DFT results

NaSr4SnSe3S [Pmmn]
functional: DFT (r2SCAN)
formation energy per atom: -1.93 eV per atom

Pr3Sm2Ge3 [P6_3/mcm]
functional: DFT (r2SCAN)
remark: 4f levels left out
calculated bandgap energy: 0.00 eV

Mo3B2(211) [P4/mbm]
functional: DFT (r2SCAN)
WF: 4.42 eV

EuAg3MgIr3(SO4)8 [C2/m]
functional: DFT (r2SCAN)
mean atomic volume: 12.6 Å^3/atom